DFT results

GeSiO$_{4}$ (P2$_{1}$/c, monoclinic) by DFT-PBEsol → volume per atom 8.6 A^3/atom
Co$_{4}$Al$_{3}$Fe (Im$\bar{3}$m, cubic), neutral vacancy on the Co sublattice, supercell size: 32 atoms by DFT-PBE (remark: doubtful: the average over energy may be far from the value at the Fermi level itself, and can even change the other way) → electronic DOS in a window of about ±0.4 eV centered on the Fermi energy 0.534 states/eV per atom, degree of spin polarisation around E$_{F}$ 16.86 %
cristobalite-type BAsO4 (I-4), (100) surface, 4.6 Å film by DFT-PBE → calculated minimum direct energy gap 2.826 eV
Sn$_{3}$SiO$_{8}$ (C2, monoclinic) by SevenNet-0 (machine-learned potential) → ΔE$_{f}$ -1.72 eV per atom
epsilon-FeSi (P2$_{1}$3, cubic), (0 0 1) facet, t$_{film}$ = 4.4 Å by DFT-r2SCAN → mean nearest-neighbor separation 2.320 Å, slab thickness d between the centres of the outermost atoms 3.164 Å, minimum interatomic distance 2.282 Å
ScGaAl2O6 (R3) by DFT (LDA) → Hill-averaged shear modulus G$_{H}$ 110.8 GPa, Young's modulus E in the Hill approximation 286.4 GPa, highest Gamma-point phonon wavenumber of the calculated cell 711.0 1/cm, GaAlO$_{3}$–ScAlO$_{3}$ mixing energy (R$\bar{3}$ endmembers as reference) 9.360 meV per atom, Hill-averaged Poisson ratio 0.292, polycrystalline longitudinal sound velocity 8.963 km s⁻¹
L21 TiRu$_{2}$Al, (1 1 0) facet, t$_{film}$ = 17.0 Å by DFT-PBEsol → WF 4.71 eV
RhCo (R-3m), (11-20) surface, 3.9 Å film by DFT-PBEsol → electronic DOS in a window of about ±0.2 eV centered on the Fermi energy 1.672 states/eV per atom, degree of spin polarisation around E$_{F}$ -29.57 %, maximum spin magnetic moment on a single atom 2.050 Bohr magnetons